Calculated properties

- bare CoSi2(111), ending in a Si-Co-Si trilayer, surface Co atom (bonded to 7 Si, and to Hf of the adsorbate; 0.6 Å below the adsorbate-free surface's top heavy atom; one of 3 alike) beside reacted HfI4 (split into HfI3 (on Co and Si) and I (on Co and Si)), coverage 0.91 per nm²: r²SCAN ΔSCF on r²SCAN+rVV10 geometries (remark: its lab check passed, but had no case like this; other products may be lower) core-level Co 2p3/2 binding-energy shift (relative to the substrate's own line) -0.09 eV, initial-state part of the Co 2p3/2 shift (relative to the substrate's own line) 0.06 eV, final-state (screening) part of the Co 2p3/2 shift (relative to the substrate's own line) -0.15 eV
- amorphous SiO2 of low density, reaction Si-O + NH3 → Si-NH2 + H-O of one molecule with one Si-O bond, at one 1.63 Å bond picked for a low transition state and for a low product, with the attacked Si bonded to 4 O, and the leaving O to 2 Si at an angle of 160° to the bond, at the transition state: r²SCAN+rVV10 (remark: the glass is a bond-switching model) imaginary wavenumber with the rest of the glass held still 122 cm-1, distance from the attacked Si to the leaving O 2.46 Å, distance from the attacked Si to the molecule's N 1.81 Å, distance from the molecule's N to the transferred H 1.08 Å, distance from the leaving O to the transferred H 1.49 Å
- SiHCl2–Cl bond-breaking step SiHCl3* → SiHCl2* + Cl* on Si-terminated t-MoSi2(112) with 2.4 (CH3)3CN nm⁻² preadsorbed, 1.65 nm² cell: RPBE//rev-vdW-DF2 (remark: the barrier may be too low, as DFT didn't follow the whole path; the reactant is unbound in this method, so this means little) activation barrier from the adsorbed reactant 2.48 eV
- non-crystalline In–Ga–Zn oxide with [In]:[Ga]:[Zn] = 1:3:6, Zn atom (bonded to 5 O at 1.94 to 2.28 Å), defect-free, quenched sample 5: LAK on r²SCAN geometries (remark: such values missed their lab check; a learned potential made the glass) quadrupole coupling C_Q of ⁶⁷Zn -20.5 MHz
- amorphous HfO2 with 6.7 OH per nm², band of the O-H stretch of weakly hydrogen-bonded OH bonded to two Hf (one mode per cell) at the reacting site after the step O-H* + O-HfCl3* → (O)2HfCl2* + HCl (earlier: HfCl4 binds at O-H and loses Cl as HCl), 1.2 nm² cell: r²SCAN+rVV10 (remark: one small patch, and a learned potential made the glass; the product may have lower forms) mean length of the stretching bonds 0.971 Å, Cartesian force constant between the bond's two atoms (along the bond) 45.1 eV/Å², hydrogen-bond length from H to Cl 2.56 Å
- free-standing (100) slab of polar orthorhombic (Pca21) ZrO2 with 6 cation layers, polar axis c, 1×2 cell, bare, doped with 1 Be for Zr and 1 O vacancy per 51 Å² cell, dopants in the second cation layer: r²SCAN+rVV10 (remark: not checked against measurements; the k-mesh can miss a band edge) ionisation energy (face near the dopants) 7.83 eV, ionisation energy (far face) 7.58 eV, electron affinity (face near the dopants) 3.82 eV, electron affinity (far face) 3.57 eV, calculated band gap (counting any surface states) 4.01 eV
- NiAl (#221), isolated 5.06 nm thick (110) slab, 25 atomic layers, 300 K, current along [1-10]: PBEsol on rescaled r²SCAN geometries (remark: not checked against measurements) ballistic conductance per width (Fermi level shifted by -0.2 eV) 57.2 G₀/nm, ballistic conductance per width (Fermi level shifted by -0.1 eV) 58.3 G₀/nm, ballistic conductance per width (Fermi level shifted by +0.1 eV) 59.0 G₀/nm, ballistic conductance per width (Fermi level shifted by +0.2 eV) 58.1 G₀/nm
- aqueous half-reaction [NiF(H2O)5]²⁺ + e⁻ ⇌ [NiF(H2O)5]⁺: PBE0-D3(BJ)/SMD//B3LYP-D4 with 12 explicit outer waters (remark: the method's mean absolute error on like measurements is 0.19 V; a species may have a lower form) standard reduction potential vs SHE 2.73 V
- Ge, Fe in an interstitial position (Fe_i), at the measured lattice, charge +1, spin 3/2, about C3v symmetry, nucleus: Ge with 4 Ge at 2.44 to 2.45 Å, 4.73 Å from the atom with the most spin, mean of 3 alike: PBEsol on HSE06 geometries net spin on the atom (in its Voronoi cell) 0.006 electrons
- first transition state of OH⁻-induced aqueous scission of the Si-Si bond in Si(SiH3)3-SiH3, a silicon cluster model, 3 further explicit waters, etchant at 1 mol/L, associative path; at this point: Si-O forms: B3LYP-D4/C-PCM Si-Si distance (bond to the leaving group) 2.446 Å, magnitude of the imaginary frequency 78 cm-1, Si-O distance (forming bond) 2.099 Å, angle between the forming bond and the bond to the leaving group 179 degrees
- theta-Al2O3 (#12), N–vacancy complex (N_O–V_Al), charge 0, spin 1, on the Al site with 4 O at a mean 1.77 Å and the O site with 3 Al at a mean 1.83 Å, about Cs symmetry, nucleus: Al with 6 O at 1.84 to 2.02 Å, 2.64 Å from the atom with the most spin, mean of 2 alike: r²SCAN on HSE06 geometries quadrupole coupling eQVzz/h of ²⁷Al 3.50 MHz, net spin on the atom (in its Voronoi cell) 0.014 electrons
- MgO (Fm-3m), N on O's site next to a vacancy of O, charge 0, spin 1/2, about C2v symmetry, nucleus: Mg with 1 N at 2.04 Å and 4 O at 2.04 to 2.13 Å, 3.14 Å from the atom with the most spin, mean of 2 alike: DD-PBE0 on HSE06 geometries quadrupole coupling eQVzz/h of ²⁵Mg -12.7 MHz, net spin on the atom (in its Voronoi cell) 0.096 electrons
- VN (#187), Ge diffusing by the vacancy mechanism, on V's site, paired with a vacancy of V: optB86b-vdW on r²SCAN geometries (remark: the same calculation in r2SCAN missed its lab check; a structure wasn't relaxed in its final electronic state) activation energy of diffusion at a fixed vacancy concentration 2.28 eV
- Al–F bond cleavage in Al(CH3CH(CH2)CH3)3F* to give Al(CH3CH(CH2)CH3)3* and F* on the Al-terminated (100) surface of RuAl: harmonic transition-state theory on rev-vdW-DF2 (remark: this method missed its lab check on barriers; only an estimate, as no saddle converged) log10 of the backward rate constant in s⁻¹ (300 °C, per site at unit coverages) 1.9
- C (Fd-3m), B on C's site next to Be on C's site, charge 0, spin 1/2, about Cs symmetry, nucleus: C with 4 C at 1.52 to 1.56 Å, 1.52 Å from the atom with the most spin: r²SCAN on HSE06 geometries (remark: probably depends on the cell's size; in a test radical the isotropic part was over 25% off the all-electron value) isotropic ¹³C hyperfine coupling a -2.92 MHz, axial ¹³C hyperfine coupling b (A∥ = a + 2b) 2.28 MHz
- (0001) surface of AlN with three fluorine atoms for every four outermost aluminum atoms, surface Al atom (bonded to F and 3 N; 1.7 Å below the adsorbate-free surface's top heavy atom) beside reacted SiMe3Cl (split into C3H9Si (on F) and Cl (on Al)), coverage 1.00 per nm²: r²SCAN ΔSCF on r²SCAN+rVV10 geometries (remark: its lab check passed, but had no case like this; the slab has an unscreened polarization field; the slab's own field lowers the top's lines by roughly 0.55 eV against the substrate's; its calibration, in a metal, may not carry over; other products may be lower) core-level Al 2p3/2 binding energy (from the vacuum level of the adsorbate-free surface, calibrated to one measured line) 79.65 eV